Relaxed structures from a DFT study of O on S's site at the S core of the 30° Shockley partial in ZnS (F-43m)

They can include metastable forms and reference structures, such as a clean host or a free molecule. Learned potentials proposed many of the starting structures, and made any amorphous part.

The defect in the dipole's cell (OS287Zn288, charge +3, net moment 1 μB), relaxed in r2SCAN:
576
Lattice="20.4859 -18.6917 0.9476 19.2474 18.6917 -1.1336 0 0 15.2456" pbc="T T T"
Zn 12.672 9.683 -0.461
Zn 25.898 9.769 -0.527
S 12.697 12.036 -0.46
S 25.909 12.094 -0.488
S 21.54 5.826 -0.362
Zn 17.087 6.561 -0.363
Zn 23.722 6.634 -0.423
S 17.092 8.903 -0.398
S 23.712 8.96 -0.442
Zn 19.292 9.698 -0.394
S 19.319 12.038 -0.375
Zn 14.914 12.8 -0.388
Zn 21.518 12.836 -0.405
Zn 21.593 3.498 -0.276
S 21.581 15.172 -0.338
Zn 17.188 15.936 -0.302
S 17.367 -0.406 -0.055
S 24.014 -0.403 -0.079
Zn 19.56 0.376 -0.086
Zn 26.147 0.441 -0.11
Zn 12.681 0.246 0.004
Zn 17.537 -2.732 0.103
Zn 24.201 -2.741 0.112
S 15.341 -3.497 0.195
S 28.755 -3.443 0.218
Zn 15.43 -5.825 0.262
Zn 28.742 -5.827 0.305
S 13.227 -6.579 0.394
Zn 11.001 -2.488 0.424
O 11.014 -0.581 0.417
Zn 8.859 -5.809 0.547
Zn 30.995 -2.774 0.541
S 8.876 -3.486 0.624
S 35.453 -3.545 0.628
Zn 4.535 -2.717 0.741
S 31.184 -0.397 0.812
S 37.794 -0.414 0.758
Zn 9.347 0.283 0.753
Zn 35.62 0.384 0.804
S 4.693 -0.382 0.855
Zn 2.496 0.403 0.916
S 35.758 2.714 0.983
Zn 4.851 3.513 1.074
Zn 31.469 3.605 1.114
S 9.348 2.632 1.151
S 31.443 5.904 1.182
Zn 7.119 6.611 1.223
Zn 29.254 0.629 1.315
S 29.252 2.875 1.347
Zn 11.553 3.407 1.426
S 11.562 5.758 1.411
Zn 27.014 6.689 1.354
S 27.008 9 1.367
Zn 24.807 12.861 1.427
S 24.845 5.858 1.478
Zn 13.771 6.548 1.491
Zn 20.414 6.596 1.54
S 13.777 8.897 1.452
S 20.404 8.93 1.51
Zn 15.984 9.679 1.503
Zn 22.597 9.729 1.468
S 16.012 12.024 1.517
S 22.614 12.061 1.495
Zn 18.219 12.812 1.532
S 16.068 2.683 1.607
S 22.722 2.714 1.634
Zn 18.27 3.47 1.635
Zn 24.877 3.54 1.555
S 18.219 5.803 1.55
S 18.276 15.153 1.597
Zn 20.482 15.956 1.571
S 20.713 -0.407 1.817
S 27.32 -0.383 1.823
Zn 16.214 0.358 1.829
Zn 22.884 0.39 1.807
S 14.014 -0.423 1.932
S 23.117 -15.955 2.018
S 18.679 -3.514 1.999
S 25.357 -3.489 2.036
Zn 20.871 -2.737 1.981
Zn 18.719 -15.178 2.057
S 18.769 -12.847 2.129
S 25.387 -12.84 2.105
Zn 20.975 -12.058 2.096
S 20.992 -9.722 2.121
Zn 23.197 -8.946 2.12
S 16.554 -6.622 2.148
S 23.189 -6.604 2.089
Zn 18.751 -5.845 2.091
Zn 25.394 -5.843 2.123
Zn 27.567 -2.751 2.085
Zn 14.249 -2.731 2.119
Zn 14.407 -12.037 2.21
S 14.386 -9.72 2.243
S 27.626 -9.731 2.181
Zn 16.589 -8.949 2.167
S 29.854 -6.609 2.229
Zn 29.84 -8.974 2.277
Zn 12.121 -5.791 2.307
S 12.043 -3.449 2.336
Zn 9.964 -8.928 2.392
S 9.942 -6.607 2.442
Zn 32.079 -5.88 2.388
S 32.119 -3.519 2.449
Zn 34.36 -2.77 2.536
S 5.609 -3.499 2.641
Zn 7.808 -2.715 2.551
S 8.052 -0.388 2.671
S 34.496 -0.421 2.699
Zn 32.361 0.428 2.74
Zn 38.905 0.39 2.667
S 1.358 -0.396 2.798
Zn 5.832 0.399 2.752
Zn 34.701 3.524 2.898
S 5.964 2.731 2.98
S 32.486 2.74 3.002
Zn 8.201 3.47 3.024
S 8.227 5.814 3.131
Zn 30.342 6.674 3.103
S 28.135 5.927 3.248
S 10.458 8.92 3.249
Zn 28.113 3.636 3.265
Zn 10.445 6.564 3.293
Zn 12.672 9.683 3.349
Zn 25.889 9.747 3.283
S 25.885 12.067 3.327
S 12.712 2.617 3.421
S 14.891 5.779 3.414
S 21.54 5.827 3.447
Zn 17.098 6.57 3.449
Zn 23.722 6.628 3.387
S 17.092 8.909 3.413
S 23.703 8.951 3.369
Zn 19.293 9.7 3.417
S 12.696 12.036 3.35
S 19.314 12.038 3.435
Zn 14.914 12.799 3.422
Zn 21.511 12.835 3.405
S 19.422 2.706 3.547
S 25.999 2.745 3.465
Zn 14.935 3.443 3.495
Zn 21.603 3.501 3.531
S 21.561 15.171 3.471
Zn 17.186 15.936 3.507
S 17.429 -0.413 3.71
S 24.013 -0.403 3.73
Zn 19.606 0.382 3.706
Zn 26.146 0.439 3.7
Zn 22.009 -15.17 3.923
S 22.002 -3.504 3.899
Zn 17.581 -2.738 3.903
Zn 24.199 -2.741 3.922
Zn 13.126 0.379 3.921
S 19.8 -15.967 3.956
S 22.07 -12.835 3.998
Zn 17.683 -12.059 4.041
Zn 24.281 -12.054 4.005
S 24.307 -9.712 4.029
Zn 19.885 -8.949 4.026
S 19.862 -6.614 4
S 26.527 -6.591 4.041
Zn 22.062 -5.843 3.988
S 15.402 -3.544 3.979
S 28.753 -3.442 4.029
S 15.477 -12.844 4.106
S 17.683 -9.729 4.07
Zn 26.519 -8.947 4.078
Zn 15.454 -5.871 4.062
Zn 28.74 -5.826 4.117
Zn 13.284 -8.969 4.157
S 13.259 -6.651 4.156
S 11.072 -9.707 4.281
Zn 11.027 -2.899 4.346
Zn 8.836 -5.88 4.368
S 35.452 -3.545 4.439
Zn 30.995 -2.774 4.352
S 8.823 -3.555 4.46
Zn 4.507 -2.711 4.547
S 4.641 -0.375 4.63
S 31.185 -0.397 4.624
S 37.795 -0.413 4.566
Zn 35.619 0.384 4.615
Zn 2.452 0.409 4.705
Zn 8.871 0.424 4.682
S 35.755 2.715 4.795
Zn 4.837 3.524 4.876
Zn 31.468 3.6 4.926
S 9.291 2.703 4.975
S 31.442 5.898 4.994
Zn 7.117 6.608 5.03
S 10.983 -0.574 5.096
Zn 29.253 0.626 5.128
S 29.252 2.872 5.159
S 11.554 5.757 5.221
Zn 27.012 6.676 5.167
S 27.002 8.985 5.179
Zn 24.79 12.842 5.242
Zn 11.555 3.403 5.268
S 24.842 5.854 5.29
Zn 13.765 6.553 5.305
S 13.774 8.9 5.263
S 20.404 8.934 5.322
Zn 15.983 9.682 5.315
Zn 22.596 9.724 5.28
S 16.01 12.026 5.329
S 22.6 12.054 5.307
Zn 18.216 12.813 5.344
S 16.118 2.699 5.416
S 22.724 2.715 5.446
Zn 18.312 3.493 5.444
Zn 24.879 3.537 5.367
S 18.233 5.819 5.362
Zn 20.428 6.604 5.352
S 18.27 15.154 5.409
Zn 20.474 15.959 5.384
S 20.718 -0.401 5.635
S 27.318 -0.383 5.635
Zn 16.436 0.392 5.639
Zn 22.889 0.391 5.621
S 14.296 -0.465 5.726
S 23.104 -15.951 5.826
S 18.688 -3.511 5.819
S 25.354 -3.487 5.848
Zn 20.879 -2.732 5.796
Zn 18.715 -15.176 5.867
S 18.766 -12.844 5.942
S 25.382 -12.833 5.912
Zn 20.972 -12.055 5.907
S 20.988 -9.719 5.933
Zn 23.194 -8.944 5.931
S 23.185 -6.601 5.902
Zn 18.753 -5.844 5.906
Zn 25.391 -5.841 5.935
Zn 14.356 -2.8 5.908
Zn 27.566 -2.751 5.897
Zn 14.408 -12.045 6.025
S 27.626 -9.733 5.991
Zn 16.587 -8.955 5.984
S 16.557 -6.627 5.971
S 29.853 -6.608 6.04
S 14.385 -9.729 6.063
Zn 29.839 -8.973 6.088
Zn 12.181 -6.008 6.109
S 12.222 -3.703 6.117
Zn 9.959 -8.965 6.206
Zn 32.079 -5.88 6.199
S 9.95 -6.648 6.253
S 32.119 -3.519 6.261
Zn 34.36 -2.77 6.347
S 5.557 -3.52 6.45
Zn 7.74 -2.746 6.371
S 7.753 -0.408 6.52
S 34.497 -0.421 6.512
Zn 38.897 0.391 6.48
S 1.352 -0.392 6.612
Zn 5.614 0.442 6.591
Zn 32.362 0.429 6.553
Zn 34.701 3.526 6.713
S 32.486 2.74 6.816
S 5.923 2.753 6.8
Zn 8.168 3.495 6.871
Zn 30.343 6.666 6.917
S 8.217 5.828 6.954
Zn 28.114 3.633 7.079
S 28.135 5.922 7.062
Zn 10.444 6.565 7.108
S 10.457 8.921 7.06
Zn 25.895 9.752 7.096
S 25.897 12.075 7.132
S 11.062 -0.588 7.222
S 12.774 2.657 7.206
S 14.905 5.803 7.222
Zn 23.728 6.632 7.2
S 17.096 8.92 7.225
S 23.709 8.956 7.18
Zn 12.671 9.685 7.161
Zn 19.296 9.705 7.23
S 12.696 12.038 7.162
S 19.311 12.041 7.248
Zn 14.914 12.801 7.235
Zn 21.507 12.833 7.22
S 25.999 2.744 7.279
Zn 14.981 3.474 7.301
Zn 21.614 3.507 7.346
S 21.547 5.832 7.26
Zn 17.111 6.585 7.261
S 21.548 15.169 7.287
Zn 17.185 15.938 7.323
S 19.435 2.713 7.365
S 24.011 -0.402 7.548
Zn 19.639 0.39 7.546
Zn 26.145 0.438 7.515
S 17.468 -0.406 7.579
Zn 13.195 0.39 7.569
Zn 22.002 -15.166 7.734
S 22.001 -3.501 7.718
Zn 17.602 -2.735 7.732
Zn 24.199 -2.74 7.737
S 19.794 -15.967 7.767
S 22.068 -12.832 7.809
Zn 24.279 -12.052 7.818
S 24.306 -9.711 7.84
Zn 19.883 -8.947 7.842
S 19.859 -6.61 7.818
Zn 22.061 -5.841 7.802
S 15.426 -3.538 7.829
S 28.753 -3.441 7.841
S 15.476 -12.842 7.927
Zn 17.682 -12.057 7.857
S 17.68 -9.727 7.89
Zn 26.519 -8.946 7.888
S 26.527 -6.59 7.852
Zn 15.463 -5.868 7.89
Zn 28.74 -5.825 7.928
Zn 13.294 -8.994 7.997
S 13.282 -6.682 8.022
Zn 11.071 -2.91 7.954
S 11.076 -9.717 8.098
Zn 8.85 -5.865 8.171
S 8.857 -3.532 8.232
Zn 30.995 -2.774 8.164
S 35.451 -3.544 8.252
Zn 4.49 -2.719 8.369
S 31.185 -0.397 8.437
S 37.797 -0.412 8.384
Zn 8.924 0.406 8.359
Zn 35.62 0.385 8.429
S 4.58 -0.384 8.494
Zn 2.404 0.415 8.548
S 35.755 2.715 8.609
Zn 4.817 3.535 8.705
Zn 31.469 3.603 8.74
S 9.34 2.662 8.76
S 31.443 5.901 8.811
Zn 29.255 0.627 8.943
Zn 7.111 6.618 8.855
S 29.253 2.874 8.973
S 11.559 5.754 9.025
Zn 27.015 6.682 8.979
S 27.008 8.992 8.99
Zn 24.801 12.852 9.048
Zn 11.6 3.395 9.074
S 24.846 5.856 9.103
Zn 13.768 6.556 9.116
S 13.775 8.904 9.075
S 20.408 8.936 9.134
Zn 15.984 9.684 9.129
Zn 22.6 9.728 9.092
S 16.01 12.028 9.142
S 22.609 12.059 9.116
S 16.112 2.704 9.23
Zn 24.88 3.539 9.181
S 18.235 5.818 9.173
Zn 20.429 6.605 9.164
Zn 18.217 12.814 9.159
S 18.271 15.154 9.225
Zn 20.474 15.958 9.207
S 22.725 2.716 9.263
Zn 18.308 3.489 9.258
S 27.319 -0.382 9.449
Zn 22.892 0.393 9.445
S 14.152 -0.416 9.511
S 20.721 -0.4 9.474
Zn 16.331 0.383 9.454
S 23.088 -15.947 9.642
Zn 20.88 -2.732 9.619
Zn 18.716 -15.175 9.682
S 25.376 -12.825 9.729
Zn 20.974 -12.056 9.722
S 20.989 -9.719 9.746
Zn 23.196 -8.944 9.745
S 23.186 -6.601 9.714
Zn 18.753 -5.84 9.728
Zn 25.393 -5.841 9.748
S 18.69 -3.507 9.654
S 25.355 -3.487 9.661
Zn 27.566 -2.75 9.709
Zn 14.291 -2.747 9.707
S 18.768 -12.844 9.755
Zn 14.409 -12.04 9.85
S 27.625 -9.727 9.804
Zn 16.588 -8.946 9.806
S 16.556 -6.618 9.804
S 14.388 -9.724 9.907
Zn 29.84 -8.972 9.901
S 29.854 -6.608 9.851
Zn 12.161 -5.884 9.913
S 12.131 -3.569 9.882
Zn 9.965 -8.946 10.014
Zn 32.08 -5.88 10.011
S 9.955 -6.628 10.058
S 32.119 -3.519 10.072
S 5.589 -3.51 10.249
Zn 34.36 -2.77 10.161
Zn 7.782 -2.716 10.163
S 7.862 -0.393 10.265
S 34.498 -0.421 10.324
Zn 38.893 0.391 10.306
Zn 5.699 0.422 10.389
Zn 32.364 0.43 10.365
S 1.345 -0.395 10.456
Zn 34.703 3.527 10.527
S 5.943 2.742 10.596
S 32.488 2.742 10.629
Zn 8.194 3.465 10.666
Zn 30.345 6.686 10.73
S 8.225 5.811 10.754
Zn 28.115 3.642 10.891
S 28.138 5.932 10.875
Zn 10.448 6.559 10.915
S 10.458 8.918 10.87
Zn 25.893 9.751 10.906
S 25.893 12.071 10.941
S 12.761 2.68 11.024
S 14.905 5.806 11.033
Zn 23.724 6.629 11.012
S 17.099 8.921 11.037
S 23.707 8.953 10.992
Zn 12.671 9.683 10.975
Zn 19.3 9.707 11.041
S 12.696 12.037 10.974
Zn 14.914 12.8 11.048
Zn 21.518 12.838 11.031
S 26.001 2.748 11.092
Zn 14.963 3.473 11.113
S 21.542 5.827 11.073
Zn 17.11 6.584 11.072
S 19.32 12.044 11.06
S 21.574 15.174 11.097
Zn 17.186 15.936 11.139
S 10.935 -0.531 11.239
S 19.419 2.708 11.182
Zn 21.601 3.5 11.16
Zn 26.148 0.441 11.33
S 17.39 -0.399 11.397
S 24.015 -0.402 11.366
Zn 13.006 0.376 11.407
Zn 19.579 0.382 11.359
S 22.004 -3.503 11.536
Zn 17.559 -2.726 11.544
S 19.794 -15.967 11.582
Zn 22.002 -15.167 11.558
S 22.07 -12.833 11.624
Zn 24.28 -12.052 11.639
S 19.864 -6.612 11.634
Zn 22.064 -5.842 11.616
S 15.37 -3.501 11.635
Zn 24.201 -2.74 11.551
S 15.479 -12.841 11.744
Zn 17.685 -12.056 11.67
S 17.684 -9.725 11.705
S 24.308 -9.711 11.654
Zn 19.887 -8.947 11.655
Zn 26.521 -8.947 11.705
S 26.529 -6.591 11.664
Zn 15.436 -5.832 11.704
Zn 28.741 -5.826 11.74
S 28.754 -3.442 11.652
Zn 13.276 -8.923 11.813
S 13.239 -6.598 11.842
Zn 11.015 -2.726 11.803
S 11.074 -9.694 11.912
Zn 8.844 -5.861 11.974
S 8.841 -3.546 12.037
Zn 30.995 -2.774 11.975
S 35.452 -3.545 12.064
Zn 4.524 -2.713 12.176
S 31.185 -0.396 12.247
S 37.794 -0.414 12.204
Zn 9.106 0.378 12.226
Zn 35.62 0.383 12.244
S 4.66 -0.378 12.31
Zn 2.468 0.407 12.362
S 35.758 2.712 12.421
Zn 4.848 3.519 12.516
S 9.32 2.694 12.582
Zn 31.471 3.611 12.55
S 31.444 5.91 12.621
Zn 7.126 6.599 12.663
Zn 29.257 0.633 12.752
S 29.255 2.879 12.784
S 11.559 5.765 12.84
Zn 27.014 6.69 12.791
S 27.009 9.001 12.803
Zn 11.563 3.405 12.88
S 24.845 5.858 12.915
Zn 13.768 6.552 12.93
S 13.777 8.901 12.888
S 20.407 8.932 12.946
Zn 15.985 9.682 12.941
Zn 22.6 9.729 12.904
S 22.617 12.061 12.928
Zn 24.81 12.858 12.86
S 16.082 2.695 13.046
Zn 24.875 3.54 12.992
S 18.225 5.809 12.986
Zn 20.42 6.599 12.977
S 16.014 12.027 12.953
Zn 18.221 12.814 12.97
S 18.282 15.155 13.035
Zn 20.49 15.957 13.014
S 22.719 2.714 13.074
Zn 18.281 3.477 13.073
S 20.699 -0.403 13.275
S 27.324 -0.381 13.26
Zn 16.227 0.371 13.282
Zn 22.875 0.39 13.251
Zn 20.864 -2.734 13.426
S 14.029 -0.394 13.378
S 23.111 -15.952 13.452
Zn 18.718 -15.178 13.497
S 25.387 -12.836 13.54
Zn 20.976 -12.058 13.535
S 23.191 -6.604 13.525
Zn 18.745 -5.838 13.534
S 18.669 -3.505 13.456
S 25.36 -3.488 13.473
Zn 14.237 -2.71 13.521
Zn 27.57 -2.75 13.52
S 18.771 -12.847 13.566
S 20.994 -9.722 13.557
S 27.629 -9.739 13.615
Zn 16.584 -8.935 13.612
Zn 23.199 -8.946 13.558
S 16.545 -6.606 13.604
Zn 25.396 -5.841 13.559
Zn 14.405 -12.02 13.656
S 14.379 -9.699 13.705
Zn 29.841 -8.977 13.711
S 29.854 -6.611 13.663
Zn 12.122 -5.781 13.749
Zn 9.963 -8.923 13.828
Zn 32.079 -5.881 13.823
S 12.052 -3.455 13.753
S 9.944 -6.605 13.876
S 32.118 -3.52 13.884
Zn 34.358 -2.77 13.972
Zn 7.808 -2.715 13.969
S 5.609 -3.504 14.064
S 8.008 -0.396 14.115
S 34.494 -0.422 14.136
Zn 38.914 0.388 14.113
Zn 5.824 0.406 14.21
Zn 32.361 0.43 14.175
S 1.37 -0.396 14.258
Zn 34.702 3.526 14.334
S 5.966 2.736 14.415
S 32.487 2.742 14.438
Zn 8.211 3.459 14.497
Zn 30.345 6.69 14.54
S 8.23 5.809 14.577
Zn 28.114 3.643 14.701
S 28.138 5.934 14.684
Zn 10.449 6.562 14.729
S 10.459 8.92 14.685
S 12.685 2.592 14.83
S 14.883 5.762 14.845
S 26.001 2.748 14.901
Zn 14.893 3.411 14.924
S 19.41 2.702 14.991
S 22.004 -3.506 15.336
S 19.804 -15.969 15.392
Zn 22.015 -15.173 15.365
S 22.074 -12.838 15.435
Zn 24.285 -12.058 15.446
S 19.865 -6.615 15.435
Zn 22.065 -5.844 15.423
S 15.479 -12.842 15.542
Zn 17.685 -12.057 15.476
S 17.686 -9.728 15.504
S 24.31 -9.716 15.465
Zn 19.888 -8.949 15.462
Zn 26.522 -8.95 15.511
S 26.53 -6.594 15.475
Zn 13.271 -8.907 15.614
S 11.073 -9.689 15.72
